Simulation summary

TcNiSi<sub>2</sub> (space group P2<sub>1</sub>/m, No. 11) by DFT-r2SCAN → mass density 6.74 g/cm^3, decomposition energy (negative if stable) 135 meV atom⁻¹, cohesive energy E<sub>c</sub> 5.48 eV/atom, DOS at the Fermi level 0.43 per eV per atom
PtInSi2 (space group P21/m) by DFT-r2SCAN → mass density 8.00 g/cm^3, decomposition energy (negative if stable) 34 meV atom⁻¹, cohesive energy E<sub>c</sub> 4.72 eV/atom
FePS<sub>3</sub> (iron thiophosphate) (space group C2/m, No. 12) by r2SCAN+rVV10 → mass density 3.15 g/cm^3, decomposition energy (negative if stable) 6 meV atom⁻¹, cohesive energy E<sub>c</sub> 3.96 eV/atom; vs expt.: density 3.1 g/cm³ (X-ray density, X-ray diffraction)
Cu8In6O16RhSn (space group P1) by DFT-r2SCAN → mass density 6.45 g/cm^3, decomposition energy (negative if stable) 135 meV atom⁻¹, cohesive energy E<sub>c</sub> 4.27 eV/atom, DOS at the Fermi level 0.08 per eV per atom